{"compound": "aqueous [La(NH3)(OH)(H2O)7]²⁺", "system": "tricapped trigonal prismatic, singlet", "method": "ωB97M-V/SMD//B3LYP-D4 with no outer waters", "Wiberg bond order of the La–NH3 bond": 0.29, "La–OH Wiberg bond index": 0.41, "La–O_w Wiberg bond index (min)": 0.17, "max. WBI(La–OH2)": 0.25}